Within ωB97M-V//r2SCAN+rVV10, C2H4 on 1 ML H-capped Si(111) (one H atop each top Si) (molecular adsorption, coverage 0.87 nm⁻²) (remark: not checked against measurements; at best metastable, as a reacted form is lower in r2SCAN+rVV10) is found to have an adsorption energy E_ads (negative = exothermic) of -0.17 eV.